Cu5PtSc6 (010) [No. 65], 6.8 Å thick layer; r2SCAN+SOC; work function: 3.54 eV
VBaF6 (11-20) [No. 166], 11.1 Å thick layer; r2SCAN+rVV10 (remark: doubtful: it includes the strain energy of another functional's geometry); surface energy: 0.35 J/m²
AgSnCl3 [R-3], (10-10) surface, 4.1 Å film; r2SCAN+rVV10; calculated smallest direct gap: 3.589 eV
YSc5S6 [C2/m]; AM05; density of states within about 0.4 eV of the Fermi level: 0.529 states/eV per atom
Zn6Cu6Mg [No. 191]; r2SCAN; energy of formation: -0.08 eV per atom
scandium(III) telluride (Sc2Te3) [No. 167], (10-11) slab, 8.9 Å thick layer; PBEsol; mean distance to the nearest neighbour: 2.762 Å; distance between the film's outermost nuclei: 8.284 Å; shortest distance between two atoms: 2.716 Å
Ni2Ru2Mo [No. 107]; PBEsol (remark: without LO-TO splitting); top optical phonon: 254 cm⁻¹
Ru2CaBa3O9 [No. 164], Cu incorporated on the Ru sublattice, dopant: Cu, 25%; PBEsol (remark: doubtful: two programs disagree under PBEsol); density of states within about 0.4 eV of the Fermi level: 0.396 states/eV per atom; net spin moment of the cell: 3.438 μB; largest spin moment on one atom: 1.059 μB
In7AlP8 [Fmm2], neutral Li interstitial, 32-atom cell, from the pure elements; r2SCAN (remark: doubtful); defect formation energy: 0.24 eV
Sn4GaAu5 [No. 1], In incorporated on the Sn sublattice (site 2 of 4), site fraction 1/12; r2SCAN; substitution energy: -0.31 eV
Sc3AsTe2 [No. 15], neutral antisite Te on the Sc sublattice (site 2 of 2), 36-atom host supercell; r2SCAN; mean outward shift of the defect site's first shell of neighbours: 0.197 Å; largest shift of a host atom: 0.894 Å
AlGa5NP5 [No. 6]; HSE06; calculated widest gap near the Fermi level: 1.055 eV; calculated gap between filled and empty levels: 1.055 eV